Simulation summary

r2SCAN meta-GGA gives Li$_{2}$AuGa in F$\bar{4}$3m a bare Drude plasma energy of 7.85 eV, a lowest plasmon energy of 3.34 eV, a transparency bandwidth above the plasmon resonance of 0.00 eV, a plasmonic figure of merit −ε′/ε″ at 633 nm of 4.2, a solar absorptance of an opaque sample of 15 % and a daylight transmission at 10 nm thickness of 55 %.
r2SCAN meta-GGA predicts that Zr$_{2}$Ti$_{5}$NbCo$_{2}$ in P4/mbm has a bare Drude plasma energy of 3.07 eV, an unscreened plasma energy (minimum over polarisation directions) of 1.91 eV, a lowest plasmon energy of 16.97 eV, a plasmonic figure of merit −ε′/ε″ at 633 nm of 0.08, a solar absorptance of an opaque sample of 37 % and a daylight transmission at 10 nm thickness of 17 %.
r2SCAN meta-GGA predicts that Ba$_{2}$Ag$_{5}$Zn$_{3}$ in P$\bar{4}$m2 has a bare Drude plasma energy of 4.03 eV, an unscreened plasma energy (minimum over polarisation directions) of 3.40 eV, a lowest plasmon energy of 8.13 eV, a plasmonic figure of merit −ε′/ε″ at 633 nm of 0.79, a solar absorptance of an opaque sample of 30 % and a daylight transmission at 10 nm thickness of 31 %.
r2SCAN meta-GGA gives BaAg$_{4}$Al$_{9}$ in I4/mcm a bare Drude plasma energy of 4.37 eV, an unscreened plasma energy (minimum over polarisation directions) of 3.91 eV, a lowest plasmon energy of 12.97 eV, a plasmonic figure of merit −ε′/ε″ at 633 nm of 0.54, a solar absorptance of an opaque sample of 27 % and a daylight transmission at 10 nm thickness of 17 %.
r2SCAN meta-GGA predicts that ZrCoRhIn in F$\bar{4}$3m has a bare Drude plasma energy of 3.33 eV, a lowest plasmon energy of 14.02 eV, a solar absorptance of an opaque sample of 51 %, a daylight transmission at 10 nm thickness of 21 % and an interband ε$_{2}$ averaged over 800–2500 nm of 21.
r2SCAN meta-GGA gives Mg$_{5}$Pt$_{6}$Cu in Immm a bare Drude plasma energy of 6.33 eV, an unscreened plasma energy (minimum over polarisation directions) of 5.94 eV, a lowest plasmon energy of 16.31 eV, a plasmonic figure of merit −ε′/ε″ at 633 nm of 0.43, a solar absorptance of an opaque sample of 33 % and a daylight transmission at 10 nm thickness of 27 %.
r2SCAN meta-GGA predicts that Ag3Ga2Al4 in P-1 has a bare Drude plasma energy of 7.82 eV, an unscreened plasma energy (minimum over polarisation directions) of 7.19 eV, a lowest plasmon energy of 14.16 eV, a plasmonic figure of merit −ε′/ε″ at 633 nm of 1.2, a solar absorptance of an opaque sample of 17 % and a daylight transmission at 10 nm thickness of 15 %.
r2SCAN+rVV10 predicts that Na$_{6}$AgBr$_{8}$ in Fm$\bar{3}$m has a bare Drude plasma energy of 0.73 eV, a lowest plasmon energy of 0.56 eV, a transparency bandwidth above the plasmon resonance of 0.39 eV, a solar absorptance of an opaque sample of 91 %, a daylight transmission at 10 nm thickness of 94 % and an interband ε$_{2}$ averaged over 800–2500 nm of 0.88.